Computed values

Within DFT-LDA, Sc-substituted wurtzite AlN (12.5% cation-site substitution) (zero stress, single Al<sub>42</sub>Sc<sub>6</sub>N<sub>48</sub> SQS, homogeneous polarization switching via the nonpolar h-BN-like phase) is found to have a P<sub>s</sub> along c (ΔP/2) of 127.4 μC/cm2. Within r2SCAN+rVV10 on rev-vdW-DF2 geometries, an ordered monolayer of the amine C4H11N (R-NH2 → RNH2*, R = butyl) on bare Co(0001) (remark: this kind of calculation missed its lab check) is found to have a grafting density σ with minimum energy per molecule (σ = 3.81, 4.76 or 5.44) of 3.81 molecules/nm². An O atom (neighbours Zn at 1.83 Å (which has 3 O), Zn at 1.89 Å (5 O), Zn at 1.94 Å (4 O); 3.22 Å from the defect) at an O vacancy (charge +2; the missing O was bonded to 4 Zn; nearest metals Zn at 2.3 Å, Zn at 2.7 Å, Zn at 2.8 Å, Zn at 3.4 Å and Zn at 3.7 Å) in amorphous Ga-Zn mixed oxide with a molar Ga-to-Zn ratio of 1:5 was studied in HSE06 on r2SCAN geometries (remark: such values missed their lab check; a learned potential made the glass), where its ¹⁷O quadrupole coupling constant (C_Q) equals 3.74 MHz and its electric field gradient asymmetry parameter equals 0.62. Within rev-vdW-DF2//r2SCAN+rVV10, the reaction C2F3O2* → CF3* + CO2 at a full inhibitor layer of CF3COOH (bound by CF3COOH → C2O2F3* + ½ H2; 6.1 per nm²) on clean (111) facet of Cu (surface cell area 1.48 nm²) (remark: r2SCAN+rVV10 missed its lab check on layers' densities and losses; other bonds change too) is found to have an energy barrier of 2.69 eV and a reaction energy with products at infinite separation of 0.91 eV.